Compound; Space group; Case; Method; Wavenumber of the lowest-lying optical phonon at the Brillouin zone centre (negative if imaginary) [cm-1]
intermetallic MnCoNi6; R-3m; -; MEAM (force field); 86.63
RbMg2AsSe; I-4m2; (001)-plane biaxial strain: -0.5%; PBEsol; 29.94